Computed values

With r2SCAN+U, we obtain for orthorhombic TiKF₄ [Immm, #71] a formation energy of -3.50 eV per atom.

With r2SCAN+rVV10, we obtain for 1T-niobium disulfide [P-3m1, #164] a formation energy of -1.18 eV per atom. When NbS2 (phase not stated) is measured, the formation enthalpy is -356 kJ/mol (298.15 K).

With HSEsol, we obtain for orthorhombic AuKS₂ [Pmmm, #47] a formation energy of -0.60 eV per atom.

Calculations on tetragonal Eu₂SrCl₆ [I4/mmm, #139] with r²SCAN yield a formation energy of -2.78 eV per atom.

Calculations on LiInF4 [P312] with r²SCAN yield a formation energy of -2.89 eV per atom.

With r²SCAN, we obtain for orthorhombic BeLi₂O₂ [Iba2, #45] a formation energy of -2.35 eV per atom.

Calculations on monoclinic ScLiS₂ [C2, #5] with r²SCAN yield a formation energy of -2.00 eV per atom.

With r2SCAN+rVV10, we obtain for Hg3Cl2 [Pa-3] a formation energy of -0.44 eV per atom.

With GGA-PBE, we obtain for LaCo6 [C2/m] a formation energy of 0.08 eV per atom.

With r²SCAN, we obtain for Rb2TeO3 [P-3] a formation energy of -1.61 eV per atom.

Calculations on tetragonal ZnNi₄ [I4/m, #87] with r²SCAN yield a formation energy of -0.08 eV per atom.

Calculations on orthorhombic Mn₃ZnF₈ [C222, #21] with r2SCAN+U+rVV10 yield a formation energy of -2.80 eV per atom.